Compound	Symmetry	System	Method	Density of states within about 0.2 eV of the Fermi energy [states/eV per atom]
MoWNbSi6	Fmm2, no. 42	under biaxial strain of +1.2% in the (001) plane	revTPSS	0.293